Calculations on a surface Co atom (bonded to 7 Si; 0.7 Å below the surface's top heavy atom; one of 9 alike) of bare CoSi2(111), ending in a Si-Co-Si trilayer with r2SCAN ΔSCF on r2SCAN+rVV10 geometries (remark: its lab check passed, but had no case like this) yield a Co 2p3/2 BE shift from the substrate signal of -0.30 eV, a Co 2p3/2 initial-state shift vs. the substrate line of -0.14 eV and a final-state term of ΔE_B(Co 2p3/2) relative to the substrate peak of -0.16 eV. With RPBE ΔSCF on r2SCAN+rVV10 geometries, we obtain for a surface Co atom (bonded to 9 Co, and to Mo of the adsorbate; 0.2 Å below the adsorbate-free surface's top heavy atom) beside the adsorbed product of the step MoF6 → MoF5* + F* on bare Co(0001) (coverage 1.19 per nm²) (remark: its lab check passed, but had no case like this; the product may have lower forms; about the mean of a spin-split line) a Co 2p3/2 BE shift from the substrate signal of -0.12 eV. With PBEsol ΔSCF on r2SCAN+rVV10 geometries, we obtain for a Co atom (in C5H5Co; bonded to 5 C, and to 3 Ru of the surface) of the adsorbed product of the step Co(C5H5)(CO)* → Co(C5H5)* + CO* (earlier: CoCp(CO)2 dissociates at its bond to CO) on bare (0001)-oriented ruthenium surface (θ = 0.99 nm⁻²) (remark: not checked against measurements; not fully relaxed in its magnetic state; may be in another magnetic state; the product may have lower forms; less sure for a transition metal in a compound) a core-level Co 2p3/2 binding-energy shift (relative to Co bonded to 7 C in gaseous CoCp(CO)2, after adding the adsorbate-free surface's work function) of -2.75 eV. Calculations on a Co atom (bonded to 5 C and Co; one of 2 alike) of intact adsorbed dicobalt hexacarbonyl tert-butylacetylene on bare amorphous InGaZnO4 (coverage 0.86 per nm²) with PBEsol ΔSCF on r2SCAN+rVV10 geometries (remark: not checked against measurements; one small patch, and a learned potential made the glass; less sure for a transition metal in a compound) yield a core-level Co 2p3/2 binding-energy shift (relative to Co bonded to 5 C and Co in gaseous CCTBA) of -0.25 eV. With RPBE ΔSCF on r2SCAN+rVV10 geometries, we obtain for a Co atom (bonded to 7 C, and to 3 Mo of the surface) of intact adsorbed CoCp(CO)2 on bare (110)-oriented molybdenum surface (θ = 0.89 nm⁻²) (remark: not checked against measurements; less sure for a transition metal in a compound) a core-level Co 2p3/2 binding-energy shift (relative to Co bonded to 7 C in gaseous CoCp(CO)2, after adding the adsorbate-free surface's work function) of -2.68 eV. Calculations on a Co atom (bonded to 7 C) of intact adsorbed CoCp(CO)2 on bare, unpassivated (0001) surface of the α polymorph of Al2O3 (θ = 0.73 nm⁻²) with HSE06 ΔSCF on r2SCAN+rVV10 geometries (remark: not checked against measurements; less sure, as electrons probably drifted into a level that the hole pulls down; less sure for a transition metal in a compound) yield a core-level Co 2p3/2 binding-energy shift (relative to Co bonded to 7 C in gaseous CoCp(CO)2) of 0.64 eV. With r2SCAN ΔSCF on r2SCAN+rVV10 geometries, we obtain for a Co atom (bonded to 5 C; one of 2 alike) of intact adsorbed dicobalt hexacarbonyl tert-butylacetylene on bare (111)-oriented rhodium surface (θ = 1.01 nm⁻²) (remark: not checked against measurements; at best metastable, as a reacted form is lower; less sure for a transition metal in a compound) a core-level Co 2p3/2 binding-energy shift (relative to Co bonded to 5 C and Co in gaseous CCTBA, after adding the adsorbate-free surface's work function) of -2.24 eV, an initial-state part of the Co 2p3/2 shift (relative to Co bonded to 5 C and Co in gaseous CCTBA, after adding the adsorbate-free surface's work function) of 0.12 eV and a final-state (screening) part of the Co 2p3/2 shift (relative to Co bonded to 5 C and Co in gaseous CCTBA, after adding the adsorbate-free surface's work function) of -2.36 eV. With r2SCAN ΔSCF on r2SCAN+rVV10 geometries, we obtain for a Co atom (in C7H5CoO2; bonded to 7 C, and to Si of the surface) of reacted CoCp(CO)2 (inserted into a surface Si-O bond) on dried amorphous SiO2 surface with strained, exposed Si and a free OH density of 1.4 nm⁻² (θ = 0.69 nm⁻²) (remark: not checked against measurements; one small patch, and a learned potential made the glass; the surface is metastable, as it has a lower form; other products may be lower; less sure for a transition metal in a compound) a core-level Co 2p3/2 binding-energy shift (relative to Co bonded to 7 C in gaseous CoCp(CO)2) of 0.53 eV, an initial-state part of the Co 2p3/2 shift (relative to Co bonded to 7 C in gaseous CoCp(CO)2) of 1.52 eV and a final-state (screening) part of the Co 2p3/2 shift (relative to Co bonded to 7 C in gaseous CoCp(CO)2) of -0.99 eV. Calculations on a Co atom (bonded to 6 C, and to Si of the surface) of intact adsorbed CoCp(CO)2 on clean (100) surface of silicon with p(2×2) ordering of buckled dimers (θ = 0.85 nm⁻²) with HSE06 ΔSCF on r2SCAN+rVV10 geometries (remark: not checked against measurements; partly dissociated, with a bond stretched by over 18%; less sure, as electrons probably drifted into a level that the hole pulls down; less sure for a transition metal in a compound) yield a core-level Co 2p3/2 binding-energy shift (relative to Co bonded to 7 C in gaseous CoCp(CO)2) of -0.25 eV.